Computed values

SiO2 on (11-20)-oriented SiC (4H polytype), O vacancy (charge 0; 0.6 Å into the amorphous SiO2 from the interface; nearest its centre are Si at 1.3 Å, Si at 1.5 Å and O at 2.3 Å) in a stack by PBEsol on HSE06 geometries (remark: atoms' shifts narrowly missed their lab check; one small model of the interface) -> initial-state C 1s BE shift due to the defect for the atom with the lower of 2 distinct values 2.9 Å from its center -0.04 eV, defect-induced initial-state C 1s binding-energy shift for one atom 2.9 Å from the defect center (higher-valued of 2 site types at that distance) 0.18 eV, initial-state O 1s XPS shift produced by the defect at a single atomic site 3.0 Å from its center 0.14 eV, initial-state C 1s XPS shift produced by the defect at a single atomic site 3.0 Å from its center -0.03 eV, initial-state C 1s XPS shift produced by the defect at a single atomic site 3.4 Å from its center -0.02 eV, initial-state O 1s XPS shift produced by the defect at a single atomic site 3.4 Å from its center -0.03 eV